DFT results

Formula  Method  Result
CH3C(CH2)CH2(ads) → CH3C(CH)CH2(ads) + H(ads) on Al-terminated Al3Ta(110)  rev-vdW-DF2  r(C···H) of the scissile bond in the transition structure 1.52 Å; absolute value of the transition-state imaginary frequency, frozen slab 991 1/cm; total net Bader charge of the adsorbed species in the TS geometry -1.44 e; ZPE correction to Ea,fwd -0.21 eV
CH2CCHCCH* → CHCCHCCH* + H* on Al/Co-terminated CoAl(110)  harmonic transition-state theory on RPBE//rev-vdW-DF2  log10 of the rate constant of the forward reaction in s⁻¹ at 200 °C 8.0; log10 of the rate constant of the forward reaction in s⁻¹ at 300 °C 8.9; log10 of the rate constant of the forward reaction in s⁻¹ at 400 °C 9.5; log10 of the site-normalized backward rate constant in s⁻¹ at unit coverages, 300 °C 5.4; reactive sticking coefficient at 300 °C (log10) 0.0